DFT results

r2SCAN+rVV10 run on LuVBi₂ [I4mm] finished: formation energy = -0.45 eV per atom
r²SCAN run on Ag2OF [Pnna] finished: formation energy = -0.66 eV per atom